Calculated properties

We ran HSE06-D3(BJ)//r2SCAN+rVV10 on the etch step (*Si)3Si(CH3) + HF(g) → (*Si)3SiF + CH4(g) (HF replacing CH3) on CH3-terminated Si(111) (one CH3 per top-layer Si) (computational cell spanning 1.15 nm² in the surface plane) (remark: not checked against measurements) and found that its adsorption energy before reaction (negative if bound) is -0.13 eV, its reaction energy (from the separated reactants to the separated products) is -1.26 eV, its reaction energy (from the separated reactants to the adsorbed products, before desorption) is -1.38 eV and its desorption energy of the gaseous product is 0.12 eV.
We ran rev-vdW-DF2//r2SCAN+rVV10 on the etch step (*GeH)(*Si)2SiH + HF(g) → (*GeH)(*Si)SiHF + *SiH (HF breaking the Si-Si back bond) on hydrogen-passivated Si0.5Ge0.5(100)-2×1 surface with a single H bonded to every dimer atom (reacting Si initially bonded to H (1.49 Å), Si (2.35 Å), Si (2.36 Å) and Ge (2.46 Å), breaking the 2.36 Å bond, cell area 1.22 nm²) (remark: not checked against measurements; one random arrangement of the alloy) and found that its adsorption energy before reaction (negative if bound) is -0.21 eV and its reaction energy (from the separated reactants to the product) is -0.53 eV.
When the etch step (*O)2TiF2 + H2O(g) → (*O)TiF2(OH) + *OH (H2O breaking the Ti-O back bond; once the site has reacted with 1 HF; Ti in place of the reacting Si atom; the site also has a dative bond to *OH) on α-cristobalite SiO2(101) with 4.9 single silanols per nm² (1.63 nm² cell) is calculated with rev-vdW-DF2//r2SCAN+rVV10 (remark: not checked against measurements), the adsorption energy before reaction (negative if bound) is -0.62 eV and the reaction energy (from the separated reactants to the product) is 0.06 eV.